## Y2Se3 (space group C2/m), -3% biaxial strain in the (001) plane
HSE results
atomic volume: 27.8 A^3/atom

## CdSnN2 (space group I-42d)
GGA-PBEsol results
atomic volume: 15.5 A^3/atom

## TaAlB (space group Cmcm)
r2SCAN+SOC results
atomic volume: 12.4 A^3/atom

## K2ScBiTe4 (space group P2/m)
mBEEF results
atomic volume: 35.3 A^3/atom

## ZrSiC2 (space group P3m1), at 5 GPa
GGA-PBEsol results
atomic volume: 12.8 A^3/atom

## Rb2LiIrCl6 (space group I4/m)
r²SCAN results
remark: doubtful
atomic volume: 24.3 A^3/atom

## Zr3MoRu2Si3 (space group Amm2)
r2SCAN+D3(BJ) results
atomic volume: 15.9 A^3/atom

## HfCoZn (space group Cmcm), -0.75% uniaxial strain along [100]
GGA-PBEsol results
atomic volume: 14.5 A^3/atom

## SrCaPt3Zn (space group R3m), +0.75% uniaxial strain along [1-100]
GGA-PBEsol results
atomic volume: 18.7 A^3/atom

## Cs2SrCaBr6 (space group Fm-3m)
r2SCAN+rVV10 results
atomic volume: 38.6 A^3/atom

## Be2HgZnSe4 (space group P3m1)
HSE results
atomic volume: 21.4 A^3/atom

## NaGeSb (space group P63mc)
PET-OMat-S (machine-learned potential) results
atomic volume: 28.6 A^3/atom

## Zr3Pt4P4 (space group I-42m)
GGA-PBEsol results
atomic volume: 19.0 A^3/atom

## Na2InLaIBr5 (space group P1)
GGA-PBEsol results
atomic volume: 35.0 A^3/atom

## Al2S3 (space group P3m1)
PET-MAD-S 1.6+D3(BJ) (machine-learned potential) results
atomic volume: 19.5 A^3/atom

## PdIn (space group P6/mmm)
PET-OMat-S (machine-learned potential) results
atomic volume: 21.0 A^3/atom

## AuAg (space group Pmma)
EAM (force field) results
atomic volume: 16.9 A^3/atom

## BaMgTe2 (space group P4/mmm)
LDA results
atomic volume: 34.4 A^3/atom

## BaCu2Al (space group R-3m), +2.25% uniaxial strain along [0001]
GGA-PBEsol results
atomic volume: 22.6 A^3/atom

## SnSi4C (space group Cm)
GGA-PBEsol results
atomic volume: 18.6 A^3/atom

## In2Al2P3Sb (space group Pmm2)
GGA-PBEsol results
atomic volume: 24.8 A^3/atom

## VRe (space group Pm-3m)
GGA-PBEsol results
atomic volume: 13.6 A^3/atom

## MgHgBeS3 (space group Imm2), -4.5% biaxial strain in the (001) plane
PET-OMAD-S (machine-learned potential) results
atomic volume: 19.3 A^3/atom

## Sn2Si3C3 (space group Pm), +0.5% biaxial strain in the (100) plane
r²SCAN results
atomic volume: 15.2 A^3/atom

## Be2SnZn2Se5 (space group Imm2)
optB88-vdW results
atomic volume: 22.7 A^3/atom

## MgCdHg4Te6 (space group P3m1), +1.5% biaxial strain in the (0001) plane
GGA-PBEsol results
atomic volume: 34.8 A^3/atom

## MgHfCu2 (space group P4/mmm)
LDA results
atomic volume: 15.4 A^3/atom

## W5TiN6 (space group P-6m2)
r²SCAN results
atomic volume: 10.1 A^3/atom

## SrBiF5 (space group C2/c)
SOGGA results
atomic volume: 14.3 A^3/atom

## BaCo2Ge2 (space group I4/mmm)
BLYP results
atomic volume: 20.9 A^3/atom

## Au2In3Sn (space group R3m)
GGA-PBEsol results
atomic volume: 23.7 A^3/atom

## TaTiSi2C4 (space group P3m1)
HSE results
atomic volume: 11.9 A^3/atom